* 4H-SiC, H_i–H_i pair, net magnetization 1 μB (q = -1), 0 μB (q = -2): HISS (remark: one charge is never the lowest (negative U); the pair isn't bound at some charges) configuration coordinate displacement ΔQ for the -1/-2 transition 1.14 amu^½ Å, largest atom displacement on changing charge state, -1/-2 0.25 Å
* alpha-quartz SiO2, O_i–H_i pair, spin state with total moment 1 μB for defect charge 0 and 0 μB for defect charge -1, metastable form of the defect at charge 0: HSE06 configuration coordinate displacement ΔQ for the 0/-1 transition 6.72 amu^½ Å, largest atom displacement on changing charge state, 0/-1 0.79 Å